Compound & Symmetry & System & Method & Remark & Result \\
\hline
NbVRu$_4$Zn$_2$ & P4/mmm & uniaxial strain ∥ [110]: +1%, transverse dimensions constant & optPBE-vdW & - & DOS near E$_F$ (about ±0.2 eV) 0.650 states/eV per atom; strain energy 1.542 meV atom⁻¹; uniaxial stress (tension positive) 3.469 GPa \\
ZrCdAl$_2$ & P4/mmm & cell parameters taken from ZrGaAl$_2$ & r2SCAN & - & DOS near E$_F$ (about ±0.2 eV) 0.234 states/eV per atom; Fermi-surface average of v$_F$ 8.634 10⁵ m/s; G$_{VRH}$ 89.60 GPa; Young's modulus (Voigt–Reuss–Hill average) 222.8 GPa; elastic stiffness constant C$_{11}$ 259.7 GPa; elastic stiffness constant C$_{12}$ 119.4 GPa \\
CoIn & Pm$\bar{3}$m & - & LDA & - & DOS near E$_F$ (about ±0.2 eV) 0.698 states/eV per atom; Fermi-surface average of v$_F$ 3.268 10⁵ m/s; spin polarisation near the Fermi level 29.52 %; G$_{VRH}$ 56.80 GPa; Young's modulus (Voigt–Reuss–Hill average) 152.8 GPa; elastic stiffness constant C$_{11}$ 197.8 GPa \\
Y4BiSb3 & Cmmm & at 4 GPa & PBEsol & - & DOS near E$_F$ (about ±0.2 eV) 0.152 states/eV per atom \\
TaCoGe$_2$ & P4/nmm & - & HSEsol & - & DOS near E$_F$ (about ±0.2 eV) 0.302 states/eV per atom \\
PtAg$_3$Cu$_4$ & Pmm2 & +1.5% equibiaxial strain in (100), other strain components zero & vdW-DF-C09 & - & DOS near E$_F$ (about ±0.2 eV) 0.246 states/eV per atom \\
AlB$_3$Sb$_4$ & R3m & - & OFR2 & - & DOS near E$_F$ (about ±0.2 eV) 0.099 states/eV per atom \\
Cu3AsSe4 & P-43m & -3% uniaxial strain along [001] & vdW-DF-C09 & - & DOS near E$_F$ (about ±0.2 eV) 0.490 states/eV per atom; strain energy 1.680 meV atom⁻¹; uniaxial stress (tension positive) -0.801 GPa \\
Co$_2$Al$_3$ & P$\bar{3}$m1 & cell parameters taken from Co$_2$Ga$_3$ & MS2 & - & DOS near E$_F$ (about ±0.2 eV) 0.788 states/eV per atom \\
Ti$_2$HfVN$_4$ & R3m & biaxially strained by +3% in the (0001) plane & r2SCAN & - & DOS near E$_F$ (about ±0.2 eV) 0.515 states/eV per atom; strain energy 28.29 meV atom⁻¹; half-trace of the in-plane stress tensor (compression negative) 15.16 GPa \\
UCoP$_2$ & P4/nmm & uniaxial strain ∥ [001]: +3%, transverse dimensions constant & LDA+SOC & - & DOS near E$_F$ (about ±0.2 eV) 1.859 states/eV per atom; maximum local spin moment 1.051 Bohr magnetons; magnitude of the largest atomic orbital magnetic moment 1.426 Bohr magnetons \\
TaPd8 & I4/mmm & - & PBEsol & - & DOS near E$_F$ (about ±0.2 eV) 0.788 states/eV per atom; G$_{VRH}$ 76.28 GPa; Young's modulus (Voigt–Reuss–Hill average) 204.7 GPa; elastic stiffness constant C$_{11}$ 343.8 GPa; elastic stiffness constant C$_{12}$ 119.8 GPa; elastic stiffness constant C$_{13}$ 185.1 GPa \\
Sc$_2$Cu$_2$Ga & P4/mbm & - & MS0 & doubtful & DOS near E$_F$ (about ±0.2 eV) 0.666 states/eV per atom \\
Hf3NbCN3 & Amm2 & -1.5% biaxial strain in the (001) plane & LAK & - & DOS near E$_F$ (about ±0.2 eV) 0.279 states/eV per atom \\
Sc$_2$WMo & P4mm & - & r2SCAN & - & DOS near E$_F$ (about ±0.2 eV) 0.715 states/eV per atom; Fermi-surface average of v$_F$ 3.411 10⁵ m/s \\
TiRuRhTl & F$\bar{4}$3m & - & r2SCAN & - & DOS near E$_F$ (about ±0.2 eV) 0.178 states/eV per atom; Fermi-surface average of v$_F$ 3.405 10⁵ m/s; G$_{VRH}$ 76.40 GPa; Young's modulus (Voigt–Reuss–Hill average) 203.3 GPa; elastic stiffness constant C$_{11}$ 286.7 GPa; elastic stiffness constant C$_{12}$ 157.0 GPa \\